First-principles data

crystal  symmetry  case  method  result
Hf3ZrS6Se2  Pm  +4.5% biaxial (001) strain at constant perpendicular cell length  PBE+D3(BJ)  direction-averaged hole mass mh (harmonic mean) 0.736 m0; strain-induced change in total energy 40.95 meV/atom; ⟨σ∥⟩ (tension positive) 6.099 GPa
titanium aluminide  P-6m2  -  EAM (force field)  volume per atom 17.6 A^3/atom
Li2SbNbO6  R-3  -2% uniaxial strain along [11-20]  r2SCAN  direction-averaged hole mass mh (harmonic mean) 2.146 m0
CaCdHg6S8  P-42m  -  rSCAN  direction-averaged hole mass mh (harmonic mean) 0.224 m0